DFT results

According to r²SCAN+rVV10, Ca8Y (space group I4/mmm) has a largest atomic moment of 0.58 μB, a magnetisation of 0.00 T, a size of the spin polarisation at Fermi level of 0.00 % and a lead of parallel spins over the best other order of -29 meV per magnetic atom.
At the DFT (r2SCAN) level, ScTiAs (space group I4/mmm) shows a largest atomic moment of 0.61 μB, a magnetisation of 0.00 T, a size of the spin polarisation at Fermi level of 0.00 % and a lead of parallel spins over the best other order of -28 meV per magnetic atom.
At the DFT (r2SCAN) level, CoNi₂Bi₂S₂ (space group C2/m) shows a largest atomic moment of 1.16 μB, a magnetisation of 0.00 T, a size of the spin polarisation at Fermi level of 0.00 % and a lead of parallel spins over the best other order of -14 meV per magnetic atom.
According to DFT (r2SCAN), Ti₂NbMo₂ (space group R3̄m) (remark: the magnetic order is undecided) has a largest atomic moment of 0.13 μB, a magnetisation of 0.05 T, a size of the spin polarisation at Fermi level of 2 % and a lead of parallel spins over the best other order of 1 meV per magnetic atom.